Simulation summary

Task: estimate the DFT-PBE result for zinc-blende AlAs (F-43m) (+1% biaxial strain in the (111) plane).
Answer: lattice constant a 5.758 Å, density 3.546 g/cm³, mean distance to the nearest neighbour 2.483 Å, shortest distance from Al to its first shell of neighbours 2.483 Å, longest distance from Al to its first shell of neighbours 2.497 Å and strain normal to the (111) plane -0.480 %
Measurements on unstrained AlAs (F-43m) find a = 5.66 Å (298 K). Measurements on unstrained AlAs (zincblende, F-43m) find a density of 3.76 g/cm³.